Calculated properties

amorphous Ta$_2$O$_5$ surface with an OH density of 4.7 nm⁻², full inhibitor layer of ethanol (bound by EtOH + OH* → C2H5O* + H2O), 1.27 nm² supercell, coverage of 4.7 molecules/nm²; rev-vdW-DF2//r²SCAN+rVV10 (remark: r2SCAN+rVV10 missed its lab check on layers' densities and losses; one patch of a glass that a learned potential made; the slab has a lower form); mean reaction energy per molecule -0.23 eV; reaction energy for refilling the vacancy left by the most weakly bound molecule 0.09 eV
bare Ru(0001) slab, full inhibitor layer of benzaldehyde (bound by benzaldehyde → C7H5O* + ½ H2), 1.57 nm² supercell, coverage of 2.5 molecules/nm²; optB88-vdW//r²SCAN+rVV10 (remark: r2SCAN+rVV10 missed its lab check on layers' densities and losses); mean reaction energy per molecule -2.23 eV; reaction energy for refilling the vacancy left by the most weakly bound molecule -1.25 eV
amorphous SiO$_2$ surface with an OH density of 4.1 nm⁻², full inhibitor layer of phenol (bound by phenol + OH* → C6H5O* + H2O), 1.45 nm² supercell, coverage of 4.1 molecules/nm²; optB88-vdW//r²SCAN+rVV10 (remark: r2SCAN+rVV10 missed its lab check on layers' densities and losses; one patch of a glass that a learned potential made; the slab has a lower form; this layer may not form); mean reaction energy per molecule -0.25 eV; reaction energy for refilling the vacancy left by the most weakly bound molecule 0.06 eV
β-Si$_3$N$_4$(0001) slab carrying 6.0 OH and 6.0 NH surface groups per nm², full inhibitor layer of (dimethylamino)trimethylsilane (bound by SiMe3(NMe2) + H* → SiC3H9* + C2H7N), 1.50 nm² supercell, coverage of 2.0 molecules/nm²; ωB97M-V//r²SCAN+rVV10 (remark: r2SCAN+rVV10 missed its lab check on layers' densities and losses; the slab has a lower form); mean reaction energy per molecule -1.10 eV; reaction energy for refilling the vacancy left by the most weakly bound molecule -1.24 eV
amorphous HfO$_2$ surface with an OH density of 6.7 nm⁻², full inhibitor layer of 3-hexyne (bound by hexyne + H* → C6H11*), 1.19 nm² supercell, coverage of 2.5 molecules/nm²; HSE06-D3(BJ)//r²SCAN+rVV10 (remark: r2SCAN+rVV10 missed its lab check on layers' densities and losses; one patch of a glass that a learned potential made; this layer may not form); mean reaction energy per molecule -1.93 eV; reaction energy for refilling the vacancy left by the most weakly bound molecule -1.82 eV
bare TiN(100), full inhibitor layer of diethyl disulfide (bound by Et2S2 → 2 C2H5S*), 1.78 nm² cell, 2.8 molecules per nm²; RPBE//r²SCAN+rVV10 (remark: r2SCAN+rVV10 missed its lab check on layers' densities and losses; its electronic state is in doubt); mean reaction energy per molecule -0.67 eV; reaction energy for refilling the vacancy left by the most weakly bound molecule 0.04 eV